Relaxed structures from a DFT study of interstitial O near the interface of amorphous HfO2 on amorphous Al2O3

They can include metastable forms and reference structures, such as a clean host or a free molecule. Learned potentials proposed many of the starting structures, and made any amorphous part.

A periodic cell (Al52Hf40O159, charge +2, net moment 2 μB), relaxed in r2SCAN:
251
Lattice="11 0 0 0 11 0 0 0 23.3476" pbc="T T T"
O 2.721 2.774 0.013
O 0.68 4.54 0.024
O 6.679 2.409 0.085
O 7.156 7.774 0.117
Hf 0.145 6.638 0.221
Hf 5.193 9.334 0.502
Hf 4.612 2.06 0.569
Hf 1.733 9.739 0.563
O 3.605 5.36 0.676
Hf 8.491 1.951 0.88
O 2.21 0.647 1.027
O 10.696 2.213 0.973
O 1.855 7.654 1.113
Hf 8.387 9.113 1.108
O 10.267 8.325 1.21
O 4.582 7.51 1.291
O 8.76 0.08 1.464
O 7.243 5.448 1.511
O 3.58 9.794 1.714
O 6.544 9.847 1.819
O 5.118 3.603 1.87
O 10.224 5.713 1.966
Hf 0.157 3.876 2.166
Hf 5.116 5.595 2.204
O 4.716 1.119 2.325
O 1.228 9.726 2.594
O 7.375 1.913 2.692
O 1.403 2.145 2.891
Hf 2.966 8.204 2.919
O 1.763 4.603 2.953
Hf 2.857 0.453 3.079
Hf 8.407 5.396 3.202
Hf 10.784 8.32 3.243
O 8.588 9.126 3.216
O 9.57 3.619 3.42
Hf 7.481 10.997 3.393
O 6.6 6.544 3.589
O 3.913 6.631 3.607
Hf 5.42 2.675 3.695
O 1.381 7.222 3.777
O 4.628 4.502 4.25
O 9.432 6.972 4.181
O 3.634 1.961 4.309
O 7.182 4.097 4.294
O 3.438 9.636 4.3
O 9.072 0.64 4.492
O 1.46 0.833 4.611
Hf 2.51 5.418 4.641
Hf 7.461 8.042 4.74
O 6.456 9.904 4.763
Hf 8.484 2.624 5.005
O 10.831 9.196 5.017
O 6.566 1.642 5.149
Hf 10.802 0.161 5.551
O 1.931 3.671 5.573
Hf 5.67 5.733 5.631
O 5.634 7.76 5.75
O 7.668 6.27 5.905
Hf 4.643 9.51 5.974
O 9.962 5.147 6.147
O 1.22 6.149 6.097
O 4.239 0.456 6.161
Hf 2.698 1.822 6.25
O 10.327 2.183 6.169
Hf 10.403 7.252 6.184
O 8.616 8.692 6.222
O 3.73 6.021 6.383
O 1.449 0.107 6.887
O 8.065 3.219 6.879
O 4.4 2.976 6.986
Hf 0.583 4.213 7.009
Hf 5.74 1.385 7.21
O 0.863 8.266 7.363
O 9.918 10.686 7.395
O 6.199 5.093 7.503
Hf 8.335 5.158 7.522
O 7.754 0.871 7.583
Hf 7.92 9.891 7.604
O 5.876 10.202 7.614
Hf 2.495 7.029 7.739
O 3.618 8.829 7.691
O 1.568 2.551 7.865
O 9.515 6.977 7.923
Hf 9.443 1.867 8.103
O 10.028 3.868 8.427
O 1.443 5.393 8.427
Hf 0.639 10.001 8.421
O 3.822 0.908 8.668
Hf 4.886 4.123 8.7
O 6.016 2.434 8.955
O 4.079 5.989 9.268
O 10.974 0.874 9.378
O 8.372 9.302 9.389
Hf 4.231 10.006 9.384
O 8.324 5.511 9.568
Hf 2.162 1.75 9.667
O 3.16 3.598 9.69
O 2.115 10.41 9.765
O 2.218 7.386 9.917
Hf 9.415 7.374 9.917
O 5.735 8.51 9.944
O 10.972 8.733 9.943
O 8.839 2.213 9.989
Hf 2.122 5.272 10.321
O 5.795 10.991 10.387
O 0.781 3.758 10.547
Hf 9.547 4.079 10.531
O 5.564 4.037 10.794
Hf 5.553 1.93 10.895
Hf 4.498 7.207 10.863
O 10.538 6.057 10.999
Hf 7.181 9.637 11.066
O 3.624 9.028 11.227
Hf 10.132 0.865 11.315
O 3.664 1.561 11.266
Hf 1.5 8.942 11.409
O 8.341 7.913 11.506
O 1.232 1.442 11.611
O 8.177 0.302 11.752
O 8.198 4.434 12.029
Al 6.474 4.806 12.045
O 3.188 5.981 11.99
O 6.108 6.547 12.002
O 10.123 2.724 12.118
O 10.921 10.125 12.105
Al 0.832 3.177 12.236
Al 2.692 1.204 12.743
O 6.401 2.07 12.706
Al 10.726 6.279 12.779
O 1.091 7.463 12.828
Al 7.453 7.349 12.98
O 6.781 9.114 12.995
O 0.631 4.782 13.078
O 2.077 10.422 13.186
Al 8.053 1.325 13.336
O 2.197 2.894 13.371
O 9.037 6.325 13.533
Al 2.732 6.588 13.635
O 4.183 0.622 13.661
O 9.767 0.727 13.659
O 6.536 4.613 13.822
Al 8.323 4.526 13.947
Al 0.276 10.651 13.874
O 3.522 8.182 13.985
Al 5.562 1.524 14.205
O 8.565 2.792 14.295
Al 3.524 9.989 14.254
O 6.969 0.467 14.533
O 4.333 5.872 14.491
Al 1.487 4.044 14.677
O 6.732 7.298 14.728
Al 6.803 9.706 14.675
O 0.808 1.154 14.89
Al 10.153 2.075 14.917
Al 4.878 7.53 15.027
Al 5.354 4.609 15.107
O 1.913 5.795 15.056
O 10.779 9.594 15.198
O 10.782 3.763 15.292
O 5.155 9.479 15.308
O 5.18 2.815 15.354
O 8.193 9.16 15.624
O 8.367 5.171 15.765
O 2.992 10.708 15.78
Al 8.182 7.272 15.879
Al 2.15 1.263 16.036
O 2.353 3.133 15.986
O 9.962 7.017 16.143
O 9.555 1.143 16.317
Al 10.173 5.12 16.381
Al 9.3 10.347 16.387
Al 0.038 8.383 16.454
O 4.347 7.391 16.706
O 5.837 4.879 16.848
Al 2.18 6.163 16.798
Al 4.363 10.203 16.966
Al 5.448 2.356 17.107
O 1.58 7.826 17.139
O 5.197 0.699 17.197
Al 7.605 4.559 17.285
O 0.663 5.379 17.298
O 7.192 2.764 17.36
O 7.376 7.205 17.493
Al 8.457 1.569 17.602
O 10.362 9.603 17.63
O 2.434 1.467 17.745
Al 2.53 3.321 17.761
Al 5.648 7.64 17.822
O 8.036 10.868 17.756
O 9.506 4.26 17.867
O 3.155 5.162 17.894
O 5.596 9.35 18.126
O 2.983 9.933 18.184
O 4.353 3.121 18.328
Al 4.879 4.962 18.406
Al 2.097 8.542 18.671
O 1.139 3.451 18.942
Al 0.076 4.942 18.945
Al 6.99 10.086 18.911
O 7.546 5.058 19.026
Al 2.779 0.389 19.186
O 9.119 2.025 19.15
O 5.412 6.581 19.181
O 9.704 6.699 19.237
Al 10.734 10.254 19.227
Al 7.968 6.864 19.252
O 0.956 0.45 19.562
Al 8.715 3.784 19.558
O 0.653 8.825 19.715
O 7.669 8.675 19.768
O 1.099 6.116 19.888
O 3.076 7.793 19.9
Al 1.102 2.135 20.092
O 5.241 4.401 20.148
O 2.845 1.872 20.248
O 6.765 0.329 20.269
Al 10.888 7.338 20.297
Al 3.986 3.172 20.398
O 9.523 10.776 20.365
O 10.147 4.302 20.485
O 3.919 10.523 20.473
Al 8.327 1.256 20.578
Al 2.647 6.207 20.733
O 7.725 2.974 20.829
Al 5.693 5.938 20.919
Al 4.046 8.764 21.046
O 2.929 4.44 21.17
O 7.337 6.723 21.177
Al 5.262 0.335 21.298
O 5.035 2.22 21.538
Al 7.391 8.497 21.551
O 4.341 6.847 21.701
O 5.72 9.189 21.735
O 0.508 2.371 21.754
Al 6.439 3.303 21.891
O 10.496 7.514 21.982
Al 10.53 3.808 22.115
Al 9.81 10.723 22.088
O 8.894 1.218 22.331
O 6.187 4.944 22.435
O 1.937 6.383 22.386
O 8.577 9.531 22.465
O 3.224 8.888 22.679
O 0.414 10.837 22.806
Al 2.492 4.495 22.924
O 9.155 5.408 22.879
O 4.992 0.221 23.07
Al 7.423 5.998 23.131
Al 1.124 1.63 23.322
O 9.17 3.968 23.303
Al 3.346 7.026 23.332

A periodic cell (Al52Hf40O159, charge +1, net moment 1 μB), relaxed in r2SCAN:
251
Lattice="11 0 0 0 11 0 0 0 23.3476" pbc="T T T"
Al 1.212 1.64 0.028
O 0.652 4.603 0.042
Hf 0.06 6.732 0.048
O 6.467 2.478 0.067
O 7.221 7.748 0.081
O 9.36 3.45 0.431
O 3.613 5.323 0.539
Hf 5.226 9.312 0.454
Hf 4.485 1.957 0.636
Hf 1.721 9.707 0.588
Hf 8.204 1.903 0.81
O 2.418 0.609 1.028
O 1.916 7.595 1.107
O 10.409 8.49 1.137
Hf 8.437 9.108 1.1
O 4.629 7.457 1.151
O 7.38 5.417 1.447
O 8.734 0.068 1.518
O 0.318 2.063 1.478
O 3.654 9.676 1.713
O 6.557 9.792 1.794
Hf 10.856 3.858 1.902
Hf 5.259 5.584 1.874
O 4.993 3.601 1.953
O 10.231 5.992 1.993
O 4.75 1.036 2.379
O 1.34 9.617 2.614
O 1.909 4.339 2.729
O 7.29 1.877 2.752
Hf 3.085 8.034 2.846
Hf 2.922 0.227 3.148
Hf 10.869 8.086 3.15
Hf 8.388 5.415 3.226
O 8.595 9.021 3.18
O 9.415 3.62 3.358
O 3.998 6.334 3.379
Hf 7.491 10.947 3.363
O 6.625 6.531 3.526
O 0.923 4.561 3.626
Hf 5.362 2.646 3.766
O 1.537 7.102 3.769
O 9.476 6.933 4.238
O 3.573 1.865 4.28
O 7.105 4.113 4.335
O 3.534 9.485 4.28
O 1.409 0.793 4.426
O 9.043 0.592 4.498
O 4.536 4.3 4.623
Hf 7.497 8.015 4.728
Hf 2.666 5.363 4.761
O 6.501 9.871 4.785
O 10.886 9.08 4.919
Hf 8.455 2.587 4.969
O 6.516 1.655 5.231
Hf 10.867 0.075 5.419
O 1.991 3.626 5.62
Hf 5.749 5.645 5.6
O 5.661 7.694 5.701
O 7.717 6.22 5.876
Hf 4.691 9.431 5.998
O 10.337 2.14 6.116
O 1.257 6.124 6.131
O 4.209 0.373 6.167
Hf 2.647 1.717 6.187
O 10.004 5.12 6.152
Hf 10.429 7.23 6.172
O 8.648 8.658 6.216
O 3.748 6.093 6.351
O 1.433 0.053 6.852
O 8.115 3.199 6.859
Hf 0.601 4.178 7.014
O 4.343 2.885 7.065
Hf 5.701 1.331 7.233
O 0.871 8.256 7.369
O 9.92 10.674 7.354
O 6.209 5.038 7.486
Hf 8.371 5.122 7.511
O 7.744 0.861 7.608
Hf 7.953 9.884 7.58
O 5.898 10.149 7.618
O 3.643 8.784 7.711
Hf 2.474 7.019 7.751
O 1.555 2.479 7.861
O 9.531 6.946 7.922
Hf 9.465 1.834 8.041
O 10.048 3.846 8.421
O 1.471 5.345 8.434
Hf 0.617 10.001 8.396
O 3.845 0.844 8.705
Hf 4.888 4.072 8.696
O 6.026 2.401 8.975
O 4.09 5.949 9.277
O 10.976 0.838 9.373
O 8.369 9.281 9.375
Hf 4.226 9.956 9.403
O 8.322 5.478 9.558
Hf 2.171 1.71 9.654
O 3.159 3.558 9.7
O 2.105 10.371 9.76
O 2.208 7.348 9.916
Hf 9.409 7.351 9.906
O 10.963 8.707 9.938
O 8.869 2.186 9.964
O 5.739 8.477 9.967
Hf 2.134 5.237 10.324
O 5.786 10.954 10.412
Hf 9.541 4.05 10.52
O 0.768 3.755 10.556
O 5.554 4.006 10.81
Hf 5.551 1.898 10.905
Hf 4.5 7.168 10.869
O 10.521 6.042 11.002
Hf 7.191 9.618 11.06
O 3.609 8.985 11.235
Hf 10.126 0.859 11.294
O 3.662 1.541 11.275
Hf 1.48 8.923 11.39
O 8.332 7.89 11.503
O 1.229 1.435 11.603
O 8.172 0.295 11.752
O 8.194 4.416 12.034
O 3.181 5.967 12.006
O 6.104 6.519 12.012
O 10.113 2.707 12.119
Al 6.471 4.776 12.051
O 10.917 10.121 12.1
Al 0.822 3.162 12.239
Al 2.688 1.196 12.744
O 6.4 2.067 12.717
Al 10.714 6.265 12.774
O 1.08 7.45 12.828
Al 7.444 7.335 12.983
O 6.779 9.1 12.995
O 0.614 4.767 13.086
O 2.066 10.434 13.202
Al 8.051 1.32 13.336
O 2.181 2.88 13.384
O 9.028 6.315 13.538
Al 2.715 6.596 13.642
O 4.189 0.615 13.657
O 9.757 0.723 13.672
O 6.527 4.605 13.833
Al 0.267 10.657 13.871
Al 8.316 4.523 13.954
O 3.501 8.189 14.01
Al 5.558 1.524 14.217
O 8.556 2.791 14.3
Al 3.512 9.999 14.268
O 6.965 0.461 14.537
O 4.32 5.879 14.506
Al 1.464 4.05 14.68
O 6.712 7.295 14.737
Al 6.785 9.7 14.671
O 0.788 1.161 14.917
Al 10.138 2.078 14.931
Al 4.859 7.536 15.048
Al 5.34 4.613 15.114
O 1.896 5.797 15.061
O 10.757 9.591 15.176
O 10.761 3.771 15.307
O 5.141 9.487 15.322
O 5.148 2.821 15.356
O 8.17 9.155 15.624
O 8.346 5.179 15.773
O 2.998 10.755 15.784
Al 8.157 7.273 15.896
O 2.328 3.166 16.006
Al 2.139 1.297 16.05
O 9.937 7.026 16.166
O 9.526 1.161 16.333
Al 10.157 5.126 16.4
Al 0.012 8.402 16.448
Al 9.261 10.365 16.371
O 4.332 7.387 16.726
Al 2.16 6.169 16.804
O 5.809 4.857 16.868
Al 4.359 10.256 16.985
Al 5.421 2.399 17.12
O 1.582 7.853 17.086
O 5.211 0.737 17.206
Al 7.599 4.566 17.301
O 0.644 5.396 17.319
O 7.168 2.781 17.351
O 7.349 7.197 17.512
Al 8.41 1.573 17.611
O 10.327 9.64 17.6
O 7.998 10.873 17.736
O 2.431 1.514 17.757
Al 2.458 3.356 17.796
O 9.479 4.284 17.881
O 3.141 5.17 17.913
Al 5.622 7.641 17.854
O 5.567 9.358 18.14
O 2.97 10.019 18.179
O 4.338 3.145 18.404
Al 4.873 4.96 18.439
Al 2.128 8.591 18.598
Al 6.972 10.1 18.912
O 1.088 3.486 18.981
Al 0.032 4.99 18.99
O 7.527 5.058 19.039
Al 2.692 0.453 19.222
O 9.019 2.036 19.174
O 5.367 6.549 19.194
Al 10.716 10.327 19.186
O 9.711 6.744 19.296
Al 7.974 6.878 19.273
O 0.876 0.565 19.566
Al 8.685 3.787 19.601
O 0.691 8.917 19.576
O 3.08 7.832 19.842
O 7.669 8.701 19.751
O 1.083 6.187 19.859
Al 0.999 2.237 20.228
O 6.75 0.339 20.259
O 2.748 1.911 20.305
O 5.312 4.366 20.27
Al 10.942 7.48 20.261
Al 3.953 3.162 20.373
O 9.522 10.788 20.367
O 10.116 4.295 20.501
O 3.879 10.56 20.475
Al 8.305 1.25 20.631
Al 2.643 6.239 20.675
O 7.763 3.013 20.973
Al 5.697 5.976 20.961
Al 4.011 8.801 21.023
O 2.914 4.467 21.081
O 7.343 6.743 21.106
Al 5.24 0.363 21.272
O 5.006 2.181 21.445
Al 7.395 8.506 21.54
O 4.299 6.853 21.652
O 5.706 9.161 21.69
Al 6.302 3.392 21.808
O 0.379 2.475 21.895
O 10.804 7.993 21.918
Al 9.859 10.682 22.09
Al 10.253 3.997 22.263
O 1.902 6.37 22.319
O 8.802 1.101 22.368
O 6.257 5.034 22.503
O 8.586 9.516 22.451
O 9.407 5.718 22.678
O 3.202 8.892 22.654
Al 2.423 4.495 22.836
O 0.452 10.912 22.853
O 5.034 0.208 23.049
Al 7.681 5.994 23.05
O 2.728 2.779 23.279
Al 3.305 7.018 23.261

A periodic cell (Al52Hf40O159, charge +1, net moment 1 μB), relaxed in r2SCAN:
251
Lattice="11 0 0 0 11 0 0 0 23.3476" pbc="T T T"
O 0.681 4.591 0.005
Hf 10.998 6.776 0.082
O 7.04 7.737 0.104
O 6.59 2.346 0.189
O 9.322 3.587 0.327
Hf 5.246 9.224 0.461
O 3.44 5.425 0.682
Hf 1.966 10.029 0.704
Hf 4.592 1.854 0.803
Hf 8.349 1.943 0.998
O 1.844 7.809 1.126
O 4.533 7.463 1.208
O 10.181 8.348 1.181
Hf 8.282 9.085 1.185
O 10.679 1.799 1.29
O 2.688 0.87 1.352
O 7.35 5.444 1.418
O 8.452 0.034 1.565
Hf 10.873 3.777 1.825
O 3.738 9.725 1.81
Hf 5.224 5.611 1.935
O 10.233 5.796 1.898
O 5.041 3.605 1.994
O 6.437 9.602 1.978
O 1.971 3.373 2.258
O 1.308 9.759 2.601
O 5.148 0.933 2.668
O 7.486 2.05 2.89
Hf 3.054 8.055 2.854
O 1.625 4.46 2.953
Hf 8.443 5.432 3.165
Hf 10.878 8.249 3.17
O 8.576 9.104 3.245
Hf 3.108 0.286 3.334
Hf 7.286 0.027 3.396
O 9.575 3.668 3.388
O 3.961 6.373 3.416
O 6.646 6.548 3.513
O 1.467 7.108 3.741
Hf 5.467 2.751 3.851
O 9.495 6.963 4.154
O 3.624 2.021 4.268
O 3.501 9.417 4.346
O 7.173 4.17 4.352
O 9.003 0.6 4.508
O 1.485 0.843 4.472
O 4.565 4.392 4.639
Hf 7.504 8.051 4.719
Hf 2.661 5.418 4.801
Hf 8.518 2.6 4.941
O 10.904 9.154 4.932
O 6.533 9.909 4.94
O 6.541 1.672 5.258
Hf 10.863 0.156 5.419
O 1.902 3.681 5.513
Hf 5.772 5.699 5.637
O 5.653 7.72 5.687
O 7.734 6.287 5.904
O 4.181 0.392 6.074
O 10.359 2.171 6.098
O 9.997 5.139 6.112
O 1.252 6.157 6.126
Hf 4.67 9.43 6.052
Hf 2.644 1.788 6.179
Hf 10.412 7.248 6.15
O 8.691 8.657 6.207
O 3.749 6.119 6.39
O 8.134 3.205 6.849
O 1.423 0.109 6.865
O 4.337 2.92 7.038
Hf 0.584 4.208 7
Hf 5.669 1.335 7.242
O 9.899 10.721 7.332
O 0.857 8.285 7.351
O 6.224 5.056 7.5
Hf 8.381 5.132 7.504
Hf 7.929 9.907 7.524
O 7.705 0.877 7.627
O 3.629 8.796 7.744
O 5.854 10.179 7.651
O 1.582 2.541 7.826
Hf 2.448 7.047 7.779
O 9.574 6.924 7.912
Hf 9.426 1.857 8.032
O 10.052 3.864 8.403
O 1.474 5.351 8.425
Hf 0.607 10.035 8.383
O 3.833 0.86 8.653
Hf 4.877 4.102 8.7
O 6.003 2.42 8.961
O 10.984 0.88 9.349
O 4.082 5.972 9.288
O 8.341 9.265 9.309
Hf 4.226 9.985 9.423
O 8.329 5.49 9.546
Hf 2.159 1.732 9.64
O 3.16 3.573 9.701
O 2.1 10.393 9.748
O 8.859 2.203 9.945
O 2.167 7.356 9.912
Hf 9.424 7.36 9.886
O 10.949 8.741 9.921
O 5.731 8.495 9.965
Hf 2.115 5.252 10.333
O 5.793 10.974 10.409
O 0.777 3.737 10.534
Hf 9.547 4.058 10.511
O 5.558 4.024 10.798
Hf 5.547 1.916 10.898
Hf 4.511 7.178 10.881
O 10.547 6.043 10.975
Hf 7.204 9.62 11.034
O 3.658 1.524 11.246
O 3.599 8.99 11.225
Hf 10.139 0.861 11.279
Hf 1.474 8.928 11.388
O 8.352 7.898 11.479
O 1.235 1.431 11.588
O 8.193 0.29 11.721
O 8.204 4.413 12.011
Al 6.486 4.788 12.04
O 3.187 5.969 11.998
O 6.123 6.532 11.991
O 10.117 2.707 12.096
O 10.919 10.125 12.086
Al 0.827 3.157 12.228
Al 2.693 1.187 12.732
O 6.412 2.059 12.692
Al 10.727 6.26 12.759
O 1.082 7.451 12.814
Al 7.468 7.337 12.971
O 6.804 9.098 12.968
O 0.63 4.763 13.061
O 2.07 10.426 13.183
Al 8.066 1.317 13.312
O 2.182 2.865 13.372
O 9.043 6.305 13.51
O 4.188 0.608 13.647
O 9.774 0.729 13.65
Al 2.733 6.578 13.646
O 6.549 4.636 13.813
Al 8.328 4.519 13.946
Al 0.275 10.655 13.861
O 3.502 8.177 13.991
Al 5.576 1.497 14.2
O 8.565 2.784 14.279
Al 3.515 9.985 14.257
O 6.99 0.439 14.492
O 4.337 5.883 14.506
Al 1.48 4.018 14.688
O 6.734 7.303 14.723
Al 6.804 9.682 14.653
O 0.794 1.138 14.924
Al 10.142 2.067 14.93
Al 4.869 7.542 15.044
Al 5.38 4.63 15.119
O 1.907 5.769 15.052
O 10.754 9.567 15.139
O 5.218 2.834 15.288
O 10.765 3.76 15.287
O 5.153 9.466 15.275
O 8.171 9.148 15.638
O 8.358 5.163 15.766
O 2.986 10.699 15.784
Al 8.159 7.262 15.907
O 2.329 3.123 16.005
Al 2.151 1.263 16.061
O 9.941 7.025 16.139
O 9.526 1.142 16.325
Al 10.142 5.109 16.381
Al 0.039 8.386 16.411
Al 9.281 10.347 16.361
O 4.34 7.44 16.726
Al 2.147 6.136 16.801
O 5.853 4.917 16.851
O 5.294 0.668 17.011
Al 5.487 2.335 17.02
Al 4.394 10.203 16.958
O 1.603 7.84 17.072
O 7.217 2.744 17.347
Al 7.592 4.545 17.31
O 0.612 5.411 17.295
O 7.361 7.145 17.52
Al 8.447 1.534 17.645
O 10.399 9.651 17.564
O 2.47 1.466 17.766
Al 2.589 3.306 17.802
O 8.063 10.826 17.776
O 9.467 4.246 17.875
O 3.126 5.176 17.915
Al 5.633 7.6 17.864
O 4.409 3.127 18.119
O 5.62 9.334 18.146
O 3.038 10.006 18.209
Al 4.833 4.858 18.456
Al 2.177 8.573 18.579
O 1.115 3.474 18.92
Al 0.052 4.956 18.945
Al 7.039 10.035 18.939
O 7.49 4.943 19.097
Al 10.803 10.341 19.133
Al 2.784 0.472 19.247
O 9.106 1.936 19.221
O 5.422 6.503 19.206
O 9.64 6.739 19.25
Al 7.899 6.789 19.296
O 0.949 0.559 19.598
Al 8.712 3.703 19.598
O 0.724 8.902 19.554
O 1.046 6.205 19.826
O 7.653 8.608 19.786
O 3.088 7.827 19.871
Al 1.055 2.257 20.172
Al 10.886 7.472 20.159
O 6.914 0.225 20.345
O 2.802 1.975 20.308
O 4.959 4.366 20.269
O 10.115 4.362 20.445
O 9.632 10.605 20.411
O 3.92 10.593 20.504
Al 8.498 1.106 20.743
Al 2.555 6.268 20.737
Al 3.83 3.157 21.041
Al 5.593 5.876 20.967
Al 3.984 8.83 21.037
O 7.932 2.918 21.064
O 2.648 4.54 21.226
O 7.256 6.679 21.174
Al 5.358 0.29 21.303
O 5.248 2.082 21.363
Al 7.3 8.45 21.544
O 4.241 6.824 21.73
O 5.668 9.172 21.669
O 0.272 2.498 21.775
O 10.594 8.105 21.802
Al 10.047 9.792 21.917
Al 6.486 3.197 21.955
Al 10.216 4.123 22.189
O 1.749 6.649 22.314
O 9.084 1.06 22.49
O 6.255 4.882 22.456
O 8.428 9.486 22.499
O 9.395 5.832 22.618
O 3.249 8.984 22.712
O 0.389 10.633 22.822
Al 10.783 1.304 22.957
O 3.403 2.936 22.952
Al 2.449 4.432 22.977
Al 7.612 5.975 23
O 5.093 0.164 23.118
Al 3.187 7.094 23.298
